## chlorine transfer to the surface (TiCl<sub>4</sub>* → TiCl<sub>3</sub>* + Cl*) on Si-terminated C54-TiSi<sub>2</sub>(111) with an initial Ti adatom density of 17.6 nm⁻², 1.36 nm² surface supercell
harmonic transition-state theory on rev-vdW-DF2 results
remark: this method missed its lab check on clean surfaces' barriers; it may split as it lands; the program warned about an electronic state; may be too fast, as any rise to the separated fragments isn't counted
log₁₀ of the forward rate constant k<sub>f</sub> (s⁻¹) at 200 °C: 10.9
log₁₀ of the forward rate constant k<sub>f</sub> (s⁻¹) at 300 °C: 11.3
log₁₀ of the forward rate constant k<sub>f</sub> (s⁻¹) at 400 °C: 11.5

## conversion of adsorbed CH<sub>2</sub>C(O)CHC(CH<sub>2</sub>)O and adsorbed oxygen into adsorbed CH<sub>2</sub>C(O)CHC(CH)O and adsorbed OH on Rh(111)
harmonic transition-state theory on RPBE//rev-vdW-DF2 results
common logarithm of the rate constant of the forward reaction in s⁻¹ per site, at 200 °C and unit coverages: -4.1
common logarithm of the rate constant of the forward reaction in s⁻¹ per site, at 300 °C and unit coverages: -1.1
common logarithm of the rate constant of the forward reaction in s⁻¹ per site, at 400 °C and unit coverages: 1.1
log10 of the backward rate constant in site⁻¹ s⁻¹ at 300 °C and unit coverages: 3.2

## CHC(C)O* → CCO* + CH* on Ir(211)
harmonic transition-state theory on optB88-vdW//rev-vdW-DF2 results
remark: the same calculation in rev-vdW-DF2 missed its lab check on barriers
log₁₀ of the forward rate constant k<sub>f</sub> (s⁻¹) at 200 °C: 4.4
log₁₀ of the forward rate constant k<sub>f</sub> (s⁻¹) at 300 °C: 6.1
log₁₀ of the forward rate constant k<sub>f</sub> (s⁻¹) at 400 °C: 7.2
log10 of the backward rate constant in site⁻¹ s⁻¹ at 300 °C and unit coverages: 5.5

## loss of one Cl atom from adsorbed SiH<sub>3</sub>Cl to the Ni/Si-terminated NiSi(111) surface, leaving SiH<sub>3</sub>* and Cl*
harmonic transition-state theory on RPBE//rev-vdW-DF2 results
remark: a lower path, on which other bonds change too, may exist; the reactant is unbound in this method, so this means little
log₁₀ of the forward rate constant k<sub>f</sub> (s⁻¹) at 200 °C: 5.5
log₁₀ of the forward rate constant k<sub>f</sub> (s⁻¹) at 300 °C: 6.6
log₁₀ of the forward rate constant k<sub>f</sub> (s⁻¹) at 400 °C: 7.4

## loss of one F atom from adsorbed PF<sub>3</sub> to the Al/Co-terminated CoAl(110) surface, leaving PF<sub>2</sub>* and F*
harmonic transition-state theory on rev-vdW-DF2 results
remark: this method missed its lab check on barriers
log₁₀ of the forward rate constant k<sub>f</sub> (s⁻¹) at 200 °C: 4.8
log₁₀ of the forward rate constant k<sub>f</sub> (s⁻¹) at 300 °C: 6.3
log₁₀ of the forward rate constant k<sub>f</sub> (s⁻¹) at 400 °C: 7.4
log10 of the backward rate constant in site⁻¹ s⁻¹ at 300 °C and unit coverages: 2.3
log10 of the reactive uptake coefficient per gas-surface collision at T = 300 °C: 0.0

## the reaction Ru(tmm)(CO)* → Ru(tmm)* + CO* on Ru/Si-terminated CsCl-type RuSi(110), tmm: trimethylenemethane
harmonic transition-state theory on r²SCAN+rVV10//rev-vdW-DF2 results
remark: the same calculation in rev-vdW-DF2 missed its lab check on barriers
log₁₀ of the forward rate constant k<sub>f</sub> (s⁻¹) at 200 °C: 6.5
log₁₀ of the forward rate constant k<sub>f</sub> (s⁻¹) at 300 °C: 7.7
log₁₀ of the forward rate constant k<sub>f</sub> (s⁻¹) at 400 °C: 8.4
log10 of the backward rate constant in site⁻¹ s⁻¹ at 300 °C and unit coverages: 10.5

## the reaction cyclo[CH2CH2CH2CH2CHCH]* → cyclo[CH2CH2CH2CHCHCH]* + H* on Si-terminated Mo5Si3(110)
harmonic transition-state theory on RPBE//rev-vdW-DF2 results
log₁₀ of the forward rate constant k<sub>f</sub> (s⁻¹) at 200 °C: 3.6
log₁₀ of the forward rate constant k<sub>f</sub> (s⁻¹) at 300 °C: 5.2
log₁₀ of the forward rate constant k<sub>f</sub> (s⁻¹) at 400 °C: 6.3
log10 of the backward rate constant in site⁻¹ s⁻¹ at 300 °C and unit coverages: 8.4
log10 of the reactive uptake coefficient per gas-surface collision at T = 300 °C: -10.4

## reaction Sc(Me-amd)* → Sc(CH3NC(CH3)NCH2)* + H* on Sc/Si-terminated ScSi(010) (axes c < a < b), Me-amd: N,N'-dimethylacetamidinate
harmonic transition-state theory on RPBE//rev-vdW-DF2 results
remark: the program warned about an electronic state; the barrier may be too low, as DFT didn't follow the whole path
log₁₀ of the forward rate constant k<sub>f</sub> (s⁻¹) at 200 °C: 2.6
log₁₀ of the forward rate constant k<sub>f</sub> (s⁻¹) at 300 °C: 4.4
log₁₀ of the forward rate constant k<sub>f</sub> (s⁻¹) at 400 °C: 5.6

## the reaction Al(CH3)2Cl* → Al(CH3)2* + Cl* on Mo(110)
harmonic transition-state theory on optB88-vdW//rev-vdW-DF2 results
remark: the same calculation in rev-vdW-DF2 missed its lab check on barriers; it probably has a faster way to split
log₁₀ of the forward rate constant k<sub>f</sub> (s⁻¹) at 200 °C: 12.6
log₁₀ of the forward rate constant k<sub>f</sub> (s⁻¹) at 300 °C: 12.7
log₁₀ of the forward rate constant k<sub>f</sub> (s⁻¹) at 400 °C: 12.7
log10 of the backward rate constant in site⁻¹ s⁻¹ at 300 °C and unit coverages: 8.4
log10 of the reactive uptake coefficient per gas-surface collision at T = 300 °C: 0.0

## reaction Ru(PhEt)* → Ru(cyclo[C(CHCH3)CHCHCHCHCH])* + H* on Ru(10-11), PhEt: ethylbenzene
harmonic transition-state theory on optB88-vdW//rev-vdW-DF2 results
remark: the same calculation in rev-vdW-DF2 missed its lab check on barriers
log₁₀ of the forward rate constant k<sub>f</sub> (s⁻¹) at 200 °C: 7.3
log₁₀ of the forward rate constant k<sub>f</sub> (s⁻¹) at 300 °C: 8.3
log₁₀ of the forward rate constant k<sub>f</sub> (s⁻¹) at 400 °C: 9.0
log10 of the backward rate constant in site⁻¹ s⁻¹ at 300 °C and unit coverages: 2.0

## splitting of surface-bound SiClOC(CH<sub>3</sub>)(CHC(CH<sub>3</sub>)(O)) into surface-bound acac and SiCl fragments on the CoSi<sub>2</sub>(111) slab terminated by silicon, acac: acetylacetonate
harmonic transition-state theory on r²SCAN+rVV10//rev-vdW-DF2 results
remark: the same calculation in rev-vdW-DF2 missed its lab check on barriers
log₁₀ of the forward rate constant k<sub>f</sub> (s⁻¹) at 200 °C: -0.2
log₁₀ of the forward rate constant k<sub>f</sub> (s⁻¹) at 300 °C: 2.2
log₁₀ of the forward rate constant k<sub>f</sub> (s⁻¹) at 400 °C: 3.8
log10 of the backward rate constant in site⁻¹ s⁻¹ at 300 °C and unit coverages: 3.4

## the reaction Ta(HBr)(NH2)Br3* → Ta(NH2)Br3* + HBr* on N-terminated ε-TaN(10-11)
harmonic transition-state theory on rev-vdW-DF2 results
remark: this method missed its lab check on barriers; no saddle was found on the path
log₁₀ of the forward rate constant k<sub>f</sub> (s⁻¹) at 200 °C: 13.0
log₁₀ of the forward rate constant k<sub>f</sub> (s⁻¹) at 300 °C: 13.1
log₁₀ of the forward rate constant k<sub>f</sub> (s⁻¹) at 400 °C: 13.1
log10 of the backward rate constant in site⁻¹ s⁻¹ at 300 °C and unit coverages: 4.5